Simulation summary

K₂Am₃O₆ in C2/m / DFT (r2SCAN) / enthalpy of formation -2.72 eV/atom
RhIrAl₄ in C2/m / DFT (r2SCAN) / volume-normalized absorption cross section of a small nanosphere in water (400–700 nm) 7.6 μm²/μm³ / volume-normalized absorption cross section of a small nanosphere in water (700–1350 nm) 4.5 μm²/μm³
Ca₈Ag₂Bi in C2/m / DFT (r2SCAN) / ε′(633 nm) -7.2 / imaginary part of the relative permittivity at 633 nm 8.7
EuRhGeH in P4/nmm / DFT (r2SCAN) / saturation magnetization 1.18 T / spin polarization ratio at the Fermi level 76 %
Mn₂NiIn in F4̄3m / DFT (r2SCAN) / imaginary part of the dielectric constant due to interband transitions at 3 eV 18 / imaginary part of the dielectric constant due to interband transitions at 5 eV 11
BaDyFe₂O₅ in Pmma / r²SCAN+U / conduction-band effective mass 1.20 m0
Ba2Mg3Cu2 in C2/m / DFT (r2SCAN) / Vzz at the Ba nucleus -7.95 ×10²¹ V/m² / Ba-site field-gradient asymmetry parameter 0.69 / abs(CQ) for Ba 45.4 MHz / max. NQR freq. (Ba) 24.4 MHz / Vzz at the Cu nucleus 3.81 ×10²¹ V/m² / Cu-site field-gradient asymmetry parameter 0.46
Ni₂RhPd in P4/mmm / DFT (r2SCAN) / volume per atom 12.7 Å3/atom
RbH₂I₃O₉ in P1 / DFT (r2SCAN) / shear elastic modulus 13.1 GPa / Young's modulus of elasticity 33.1 GPa / Poisson ratio 0.26 / crystal density 4.48 g/cm³ / B 22.8 GPa / universal anisotropy 0.45
Ba₂CdBiSb in Cmc2₁ / r²SCAN + spin-orbit coupling / valence-band spin-splitting energy 76 meV / valence-band spin-splitting coefficient α 1.4 eV Å / SOC-induced conduction-band spin splitting 55 meV / k-linear conduction-band spin-splitting coefficient 1.2 eV Å
Y₆IrBr₁₀ in P1̄ / hybrid DFT (HSE06) / calculated band-gap energy 0.48 eV
Ba₃Zn₅In₂O₁₁ in F4̄3m / DFT (r2SCAN) / conduction-band effective mass 0.29 m0
C₁₇H₁₅BrO₃S in P1̄ / r²SCAN + spin-orbit coupling / valence-band spin-splitting energy 0.00 meV / valence-band spin-splitting coefficient α 0.00 eV Å / SOC-induced conduction-band spin splitting 0.00 meV / k-linear conduction-band spin-splitting coefficient 0.00 eV Å
La₂RhZn₃Ge₄ in P4̄m2 / DFT (r2SCAN) / La 5d PDOS per atom integrated over occupied states 2.3 / lanthanum 5d band centre (filled states only, Fermi level at zero) -2.76 eV / La 4f PDOS per atom integrated over occupied states 0.2 / lanthanum 4f band centre (filled states only, Fermi level at zero) -1.73 eV / Rh 4d PDOS per atom integrated over occupied states 8.5 / rhodium 4d band centre (filled states only, Fermi level at zero) -2.28 eV
CuAu₄Si in P1̄ / DFT (r2SCAN) / elastic stiffness constant C45 -3.9 GPa / elastic stiffness constant C46 1.1 GPa / elastic stiffness constant C56 -7.1 GPa
Y₄Mg₅ in I4/mmm / DFT (r2SCAN) / L* value 82 / CIELAB a* (+ red, − green) 0.00 / colour coordinate b* 2 / chroma C* 2
NaEuSiO₄ in Pnma / DFT (r2SCAN) / net magnetic moment μ 0.86 μB per atom
CaMgPBr in R-3m / r²SCAN+rVV10 / hole eff. mass (ab plane) 0.95 m0
Sr₆N₂Te₃ in I4/mmm / r²SCAN+rVV10 / pressure coefficient of the band gap dE_g/dP -45.3 meV/GPa / calculated volume deformation potential of the band gap aV 1.86 eV / calculated hydrostatic deformation potential of the lowest direct gap (dE/d ln V) 1.86 eV / B 41.1 GPa
Li2ScGaBr6 in R3 / r²SCAN+rVV10 / conduction-band density-of-states effective mass 8.0 m0 / 300 K effective density of conduction-band states NC 5.7e+20 cm⁻³ / energy separation to the next conduction band 0.04 eV / mh* 3.1 m0 / mdh* 9.0 m0 / valence-band effective DOS at room temperature 6.8e+20 cm⁻³
Y₆Mg₅Ga in Cmmm / DFT (r2SCAN) / (ρλ)_max (worst transport axis) 21.1 ×10⁻¹⁶ Ω m²
LaZnAl in Imma / DFT (r2SCAN) / volume per atom 21.6 Å3/atom
Y2Zn16Si in R3m / DFT (r2SCAN) / optical reflectivity R at 450 nm 67 % / optical reflectivity R at 550 nm 63 % / optical reflectivity R at 633 nm 60 % / optical reflectivity R at 650 nm 60 %
NpH₂Cl₈ in C2/m / r²SCAN+rVV10 / net magnetic moment μ 0.09 μB per atom
NiCo₂Te₆ in P3̄1m / r²SCAN+rVV10 / Te 5p PDOS per atom integrated over occupied states 4.2 / tellurium 5p band centre (filled states only, Fermi level at zero) -3.45 eV
Na₂BaSnTe₄ in I4̄2m / r²SCAN+rVV10 / calculated band-gap energy 0.74 eV
La₃FeBi in Amm2 / r²SCAN+rVV10 / net magnetic moment μ 0.00 μB per atom
RbFePaO₅ in C2/c / r²SCAN+U / hole effective mass at 12° from the c axis 2.4 m0 / m* of holes at 12° from the normal to (100) 3.8 m0 / hole effective mass along the b axis 6.9 m0
CaMn7O12 in Im-3 / r²SCAN+U / wavelength of the reflectance dip 600 nm / reflectance at the dip 13 %
YPd14In in P4/mmm / DFT (r2SCAN) / calculated band-gap energy 0.00 eV
Y2Pd2Ge in C2/c / DFT (r2SCAN) / L* value 76 / CIELAB a* (+ red, − green) 0.00 / colour coordinate b* 6 / chroma C* 6
Cu5AgAu2 in Pbam / DFT (r2SCAN) / dNN(Cu–Au) 2.60 Å / distance between nearest copper atoms 2.61 Å / dNN(Cu–Ag) 2.67 Å